{"formula": "interstitial O at the coincidence interface of Al3Sc(111) with N-terminated TiN(111)", "case": "one solute atom per 0.87 nm², matched at 1:4 surface cells, rotated by 0°, TiN strained by -3.4% and -3.4%", "xc": "r²SCAN", "remark": "not checked against measurements; an idealized interface, with no sites tried inside the TiN; the fracture surfaces are metastable; the conductor would break within itself first", "energy to move a solute from an interstitial site in bulk Al3Sc to the TiN fracture surface (negative if bound) [eV]": 2.78}